First-principles data

Calculations on vapor-phase NH3 addition to MoO2Br2 producing MoO(NH2)(OH)Br2 with transition-state theory with Eckart tunneling on ωB97M-V//ωB97X-D3(BJ) (remark: not checked against measurements; may be far slower at low pressure) yield a base-10 logarithm of the limiting high-pressure rate constant k∞ in cm³ molecule⁻¹ s⁻¹ at 100 °C of -27.7, a base-10 logarithm of the limiting high-pressure rate constant k∞ in cm³ molecule⁻¹ s⁻¹ at 200 °C of -24.8, a base-10 logarithm of the limiting high-pressure rate constant k∞ in cm³ molecule⁻¹ s⁻¹ at 300 °C of -22.8 and a base-10 logarithm of the limiting high-pressure rate constant k∞ in cm³ molecule⁻¹ s⁻¹ at 400 °C of -21.4.

With transition-state theory on rev-vdW-DF2//r2SCAN+rVV10, we obtain for the reaction Si-H* + Ru(EtCp)2 → Si-Ru(EtCp)* + EtCpH (Ru(EtCp)2 = bis(ethylcyclopentadienyl)ruthenium) at a full inhibitor layer of (dimethylamino)trimethylsilane (bound by SiMe3(NMe2) + H* → SiC3H9* + C2H7N; 3.4 per nm²) on (2×1)-reconstructed Si(100) with each dimer capped by one OH and one H (OH groups all on the same side of the row) (1.18 nm² cell, gas at 10 Pa) (remark: not checked against measurements; crowded by its periodic images; from a constrained structure, not a true saddle; the final products' energy is unknown; with estimated vibrations) a lg(r_net / s⁻¹) per site, competing pathways excluded, T = 150 °C of -88.8, a lg(r_net / s⁻¹) per site, competing pathways excluded, T = 250 °C of -72.4 and a lg(r_net / s⁻¹) per site, competing pathways excluded, T = 350 °C of -61.3.